DFT results

Ga₃B₄P₇ (I4̄m2) by AM05 -> mh* (harmonic average over directions) 0.247 m₀